DFT results

ordered Sc0.2In0.6Ga0.2N in No. 160 by r²SCAN → electron band mass 0.13 m0